Crystal	Symmetry	Method	ΔE_mix vs. Immm Ti3Ni4Si4 and Immm Zr3Ni4Si4 [meV atom⁻¹]
Zr2TiNi4Si4	Imm2	r2SCAN	-4.149